{"compound": "trigonal LaCuS₂", "space_group": "#156", "method": "r2SCAN+D3(BJ)", "lowest Γ-point phonon frequency excluding acoustic modes (imaginary reported as negative) [cm-1]": 61.15, "direction-averaged optical dielectric constant": 7.668, "n_avg (long-wavelength limit, mean over directions)": 2.769, "Δn (ne − no)": -0.007}